According to r2SCAN+rVV10, the reaction O-Ge(OEt)3* + NH3 → O-Ge(NH2)(OEt)2* + EtOH (co-reactant's ligand exchange; following O-H* + Ge(OEt)4 → O-Ge(OEt)3* + EtOH; the grafted Ge is bonded to one O of the surface) on α-cristobalite SiO2(101) surface with 4.9 single silanol groups/nm² (computational cell spanning 1.63 nm^2) has a theoretical gap of the thin slab with its surface states (before the step) of 5.97 eV and a theoretical gap of the thin slab with its surface states (after the step, with any gaseous product gone) of 5.59 eV.